DFT results

Crystal  Space group  System  Theory  Remark  Result
CsCl-type ScCo  -  (110) slab, 6.5 Å thick  LDA  doubtful  workfunction 4.33 eV
Pd6BC  P312  -  PET-OMAD-S (machine-learned potential)  -  average volume per atom 12.8 Å3/atom
WCoNi2  I4/mmm  (100) surface, 5.2 Å film  HSE03  -  near-EF spin polarization -12.69 %; largest atomic spin magnetic moment 1.989 μB
RhCuAl2  Fm-3m  neutral missing Rh atom, 32-atom cell, chemical potentials of the pure elements  r²SCAN+SOC  -  E_form 2.25 eV
Hf2TaGe6  C222  (001) surface, 13.8 Å film  r2SCAN  -  average nearest-neighbor distance ⟨dNN⟩ 2.700 angstrom; film thickness (nucleus to nucleus) 11.60 angstrom; closest atom–atom distance 2.680 angstrom
Mo2V2S7Se  P1  P incorporated on the S sublattice (site 1 of 7), 1-in-14 replacement  r²SCAN+D3(BJ)-ATM  -  mean density of states in a window of roughly ±0.4 eV centred on EF 0.424 states/eV per atom
TaRhCu4  F-43m  -  PBEsol  -  mean density of states in a window of roughly ±0.4 eV centred on EF 0.418 states/eV per atom; GH 92.36 GPa; E_Hill 243.2 GPa; single-crystal elastic constant C11 361.0 GPa; single-crystal elastic constant C12 150.5 GPa; single-crystal elastic constant C44 84.65 GPa
BaCo2Ga9  P6/mmm  neutral H interstitial defect, cell size N_atoms = 24  r²SCAN+SOC  -  mean density of states in a window of roughly ±0.4 eV centred on EF 0.179 states/eV per atom
MgCuAs  P6_3mc  (11-20) slab, 4.1 Å thick  HSE06  doubtful: it includes the strain energy of another functional's geometry  surface energy per unit area 0.91 J/m^2
Hf4AlGaS  P-1  -  r2SCAN  -  mean nearest-neighbour distance of Al 2.480 angstrom
Sr3CaFe4O12  Amm2  K incorporated on the Sr sublattice (site 3 of 3), 1-in-6 replacement  PBEsol  -  mean density of states in a window of roughly ±0.4 eV centred on EF 0.257 states/eV per atom; near-EF spin polarization -26.84 %; largest atomic spin magnetic moment 2.501 μB
SrPt2Zn4  P4_2/mnm  -  SevenNet-l3i5 (machine-learned potential)  -  lowest zone-center optical phonon frequency (negative if imaginary) 33.10 cm⁻¹
Nb2W2Mo  Fmm2  (010) slab, 4.5 Å thick  BEEF-vdW  -  mean density of states in a window of roughly ±0.2 eV centred on EF 1.153 states/eV per atom
In4AsSb3  C2/m  (010) slab, 6.2 Å thick  PBEsol  -  surface energy per unit area 0.57 J/m^2
Hf5Fe2Au  I4/mcm  neutral missing Fe atom, 32-atom cell, chemical potentials of the pure elements  mBEEF  doubtful: it includes the strain energy of another functional's geometry  E_form 1.48 eV
In8AsP2Sb5  Cm  -  HSEsol  -  calculated electronic band gap 0.00 eV